Simulation summary

compound  space group  theory  remark  highest optical phonon frequency at Γ [1/cm]
tetragonal Ta₄WC₅  I4/m, tetragonal  DFT-PBE  without LO-TO splitting  642